Computed values

Ta3B2 [#127], Au at the Ta position (Au_{Ta}) (12-fold site), site fraction 1/18 | GAM (remark: doubtful: it includes the strain energy of another functional's geometry) | substitution energy: 2.28 eV
rock-salt scandium nitride, Se at the Sc position (Se_{Sc}), site fraction 1/27 | HSE | substitution energy: 8.67 eV
HfGe2SiO8 [#12], Sb at the Ge position (Sb_{Ge}), site fraction 1/4 | LAK (remark: doubtful: it includes the strain energy of another functional's geometry) | substitution energy: 2.87 eV
NiBa3O5 [#140], S at the O position (S_{O}) (next to 6 Ba), site fraction 1/20 | vdW-DF2 (remark: doubtful: it includes the strain energy of another functional's geometry) | substitution energy: 2.12 eV
HfLaBa2O6 [#12], Zr at the Hf position (Zr_{Hf}), site fraction 1/4 | HSE | substitution energy: 0.19 eV
Ge7Si [Pm], P substituting for Ge (site 7 of 7), 1 in 28 | r²SCAN | substitution energy: 0.54 eV
ordered MoS1.5Te0.5 [#164], Br at the Te position (Br_{Te}), site fraction 1/6 | rev-vdW-DF2 | substitution energy: 0.08 eV
Pt2Zr2Se7Te [#156], Sc at the Zr position (Sc_{Zr}) (site 1 of 2), site fraction 1/6 | OFR2 (remark: doubtful: it includes the strain energy of another functional's geometry) | substitution energy: -0.17 eV